| Crystal | Case | Functional | Remark | Result |
|---|---|---|---|---|
| unsupported 6-cation-layer ZrO$_{2}$ (001) slab cleaved from the monoclinic P21/c phase | 2×1 cell, bare, doped with 1 Y for Zr and 1 interstitial H per 54 Å² cell, dopants in the middle layers | one-shot HSE06 on r2SCAN+rVV10 orbitals and geometries | not checked against measurements | solution energy, taking up bixbyite Y$_{2}$O$_{3}$ and H$_{2}$O and giving off monoclinic ZrO$_{2}$ 0.183 eV per Y |
| unsupported 6-cation-layer HfO$_{2}$ (-111) slab cleaved from the monoclinic P21/c phase | bare, doped with 2 Y for Hf and 1 O vacancy per 44 Å² cell, dopants in the outermost cation layer | r2SCAN+rVV10 | not checked against measurements | solution energy E$_{sol}$ with respect to C-type Y$_{2}$O$_{3}$ and monoclinic HfO$_{2}$ -0.417 eV per Y; doping-induced change in the vacuum level difference (dopant-side surface minus opposite surface) -1.14 eV |